Computed values

| crystal | symmetry | theory | result |
|---|---|---|---|
| monoclinic RhPd8Pt2 | C2/m | r2SCAN | NN Pd–Pd separation 2.74 Å; shortest Rh–Pd distance 2.74 Å; NN Pt–Pt separation 2.75 Å |
| CaIn2SnBr6 | R3 | r²SCAN+rVV10 | shortest Ca–Br distance 2.86 Å; shortest Sn–Br distance 2.94 Å; shortest In–Br distance 3.29 Å |
| orthorhombic Ti3Rh4Sn | Pmma | r2SCAN | shortest Ti–Rh distance 2.60 Å; shortest Rh–Sn distance 2.73 Å |
| tetragonal Ti2In5 | P4/mbm | r2SCAN | shortest Ti–In distance 2.96 Å |